DFT results

When the (110) surface of MoRu2 (C2/m) (10.5 Å film) is calculated with DFT (r2SCAN), the surface energy per unit area is 3.12 J/m^2.

We ran BEEF-vdW on Mo5Ge3 (C2/c) and found that its DOS within ~0.4 eV of EF is 0.733 states/eV per atom.

When the (001) surface of Cs2ZrCl4Br2 (C2/m) (12.2 Å film) is calculated with hybrid DFT (HSE06), the computed smallest direct gap is 4.576 eV.

We ran BEEF-vdW on the (10-10) surface of ZrAuIn (P-62m) (18.7 Å slab) and found that its DOS within ~0.2 eV of EF is 0.755 states/eV per atom.

When the (100) surface of K2NiF4-type Ca2SiO4 (I4/mmm) (8.9 Å slab) is calculated with SG4, the ionisation energy is 3.96 eV.

We ran hybrid DFT (HSE06) on the (001) surface of Au8CuIn2 (Immm) (5.9 Å slab) (remark: doubtful: it includes the strain energy of another functional's geometry) and found that its surface energy per unit area is 0.78 J/m^2.

We ran r²SCAN+D3(BJ) on an atomically thin sheet of HfTi2Te6 (P-31m) (1L nanosheet) (remark: doubtful) and found that its DOS within ~0.2 eV of EF is 0.437 states/eV per atom.

We ran DFT (r2SCAN) on Al on the Si site (site 5 of 7) in GeSi15 (R3) (1 in every 30 substituted) and found that its a-axis lattice constant is 9.462 Å, its lattice parameter c is 11.51 Å, its mean distance between the dopant and its 4 nearest neighbours is 2.462 Å and its relative variation of the volume per atom is 0.440 %.